Calculated properties

[PBE+D3] Mg2GePBr3 [P4/mmm], in the Mg2SnPBr3 lattice (remark: doubtful): mean density of states in a window of roughly ±0.2 eV centred on EF = 0.110 states/eV per atom
[BLYP] Ge2Ga2Te5 [P-3m1], +2.4% biaxial (0001) strain at constant perpendicular cell length: calculated E_gap = 0.00 eV
[MACE-MPA-0 (machine-learned potential)] Li2SrTaNbO7 [Cmmm]: E_form = -2.87 eV atom⁻¹
[GGA-PBE] intermetallic ScZrVMn [Pmmm], applied [100]–[010] shear of +4.5% (remark: not the ground state): calculated E_gap = 0.00 eV
[PET-OMat-S (machine-learned potential)] Fe6AgSn4 [R-3m]: lowest optical-branch frequency at the BZ center (negative for an imaginary mode) = -51.50 1/cm
[rev-vdW-DF2] Sn2OH2 [C2/m], biaxially strained by +0.75% in the (010) plane: electron effective mass = 0.70 m_0
[MS2] Ge2Ga2Se5 [P-3m1] (remark: doubtful: it includes the strain energy of another functional's geometry): E_form = -0.33 eV atom⁻¹
[r²SCAN] ordered CaZr0.5Ti0.5O3 [Pmm2] (remark: doubtful: it includes the strain energy of another functional's geometry): E_form = -3.46 eV atom⁻¹
[PET-OMAD-S (machine-learned potential)] ordered Hf0.75Zr0.25O2 [Amm2], uniaxial strain ε = -1.6% along [010]: atomic volume = 10.9 Å^3/atom
[GFN1-xTB (tight binding)] AuC6 (gold carbide) [P6/mmm], P = 6 GPa (remark: doubtful: it relaxed to a cell whose proportions differ from the given one's by over 8%): mean density of states in a window of roughly ±0.2 eV centred on EF = 0.287 states/eV per atom
[rVV10] LiHgB2C2 [P-3m1]: length of lattice vector a = 2.777 Å, c = 9.740 Å, mass per unit volume = 6.463 g/cm^3, average nearest-neighbour interatomic distance = 1.924 Å
[r²SCAN] ordered Ge1.5Si1.5N4 [Pm]: electron effective mass = 0.36 m_0
[MACE-MPA-0 (machine-learned potential)] ordered PbSn2S1.5Se1.5 [P2/m]: lowest optical-branch frequency at the BZ center (negative for an imaginary mode) = -81.60 1/cm
[RPBE] TiWSi4 (titanium tungsten silicide) [F222]: mean density of states in a window of roughly ±0.2 eV centred on EF = 0.330 states/eV per atom
[HSE06@PBE] AgAlAs2P2 [C2], at 0.5 GPa: calculated E_gap = 1.64 eV
[LDA] PtS2 (platinum sulfide), 2D form: lowest optical-branch frequency at the BZ center (negative for an imaginary mode) = 298.6 1/cm
[GGA-PBEsol] ordered Ba0.5Ca0.5TiO3 [P4/mmm], biaxially strained by +1% in the (001) plane: length of lattice vector a = 3.947 Å, c = 7.754 Å, mass per unit volume = 5.073 g/cm^3, average nearest-neighbour interatomic distance = 2.103 Å, min. Ti–1NN distance = 1.882 Å, first-shell Ti bond distance (max.) = 1.995 Å
[GGA-PBE] FeCo2Te4 [C2/m]: mean density of states in a window of roughly ±0.2 eV centred on EF = 0.678 states/eV per atom, spin polarisation near the Fermi level = -13.88 %, largest local spin magnetic moment μ_spin = 1.239 μ_B
[GW (G0W0@PBE)] InAlP2 [P-4m2]: calculated E_gap = 2.26 eV; vs experiment: Al0.5In0.5P (alloy, F-43m): smallest direct gap 2.61 eV (film, 6e+17 carriers per cm³, p-type cladding layer in laser structure, photoreflectance)
[GGA-PBE] CaLa2ZrO6 (calcium lanthanum zirconium oxide) [P2_1/c] (remark: doubtful): hole effective mass (harmonic mean over directions) = 2.770 m_0
[GFN1-xTB (tight binding)] B4P2AsSb [Cm]: shear modulus (VRH average) = 116.4 GPa, aggregate Young's modulus Y (VRH) = 277.2 GPa, Poisson's ratio (Hill) = 0.190, estimated Vickers hardness (empirical correlation) = 17.58 GPa, speed of sound (longitudinal, polycrystalline) = 8.044 km s⁻¹, vt (polycrystal) = 4.974 km s⁻¹
[r²SCAN] CsCl-type CoAl, uniaxial strain ε = +2.25% along [001]: mean density of states in a window of roughly ±0.2 eV centred on EF = 0.380 states/eV per atom
[GGA-PBEsol] wurtzite InN [P6_3mc], biaxially strained by -1.2% in the (11-20) plane: strain energy = 3.117 meV atom⁻¹, mean in-plane stress (negative in compression) = -2.560 GPa
[GGA-PBE] ordered Ta0.25Nb0.75C [Cmmm], biaxially strained by +1% in the (001) plane: first-shell C bond distance (max.) = 2.275 Å, strain perpendicular to the (001) plane = -0.576 %
[SCAN] Lu3CuS3Te2 [P-62m]: calculated lowest direct bandgap = 1.782 eV
[GGA-PBEsol] ordered SbTa0.5Nb0.5S4, 2D form: workfunction = 5.54 eV
[PBE+D3(BJ)] Hf3S5Se [P3m1]: atomic volume = 22.0 Å^3/atom
[PBE+D3(BJ)] Zn3Bi2S2Cl8 [C2/m], biaxially strained by -0.5% in the (001) plane: calculated lowest direct bandgap = 2.821 eV
[SevenNet-l3i5 (machine-learned potential)] MgScAlO4 [R3m], -1.6% uniaxial strain along [11-20]: atomic volume = 11.0 Å^3/atom
[PET-OMat-S (machine-learned potential)] intermetallic Sc2Fe3Ga [P6_3/mmc]: lowest optical-branch frequency at the BZ center (negative for an imaginary mode) = 105.4 1/cm
[GGA-PBE] LuTaO4 (lutetium tantalum oxide) [Cmmm]: hole effective mass (harmonic mean over directions) = 3.287 m_0, shear modulus (VRH average) = 88.01 GPa, aggregate Young's modulus Y (VRH) = 227.5 GPa
[GGA-PBE] HfGeSi4P8 [I-4]: mean density of states in a window of roughly ±0.4 eV centred on EF = 0.247 states/eV per atom